{"compound": "Ba2SrRuSb2O6", "space_group": "P-3m1", "method": "OFR2", "remark": "doubtful: it includes the strain energy of another functional's geometry", "energy of mixing from Ba3RuSb2O6 and Sr3RuSb2O6 in the P-3m1 structure [meV/atom]": -5.497}